{"formula": "Li3Br3(ClO2)2", "sg": "C2", "xc": "derived from perturbation theory for the dielectric response (r2SCAN)", "birefringence within the layers": 0.457}
{"formula": "InTeBr", "sg": "P21/c", "xc": "derived from perturbation theory for the dielectric response (r2SCAN)", "birefringence within the layers": 0.037}